DFT results

Crystal, Theory, Result
"As diffusion step along Si(0)–Si(II)–O at the model A (110) Si–SiO2 interface strained by +1.5% (entry 40, 2.33 Å Si–Si bond, 145° Si–O–Si angle, total charge +1)", "HSE06 (CP2K, on a learned potential's structure)", energy change in the hop 1.56 eV; migration barrier 2.22 eV
"S for Si in plane 4 (site 6, with 4 Si as neighbours) at a contact of amorphous Ti0.50Si0.50 on Si, wide sample 8", "HSE06 (VASP, unrelaxed)", segregation energy from the bulk -0.745 eV; shift of the electron barrier -0.538 eV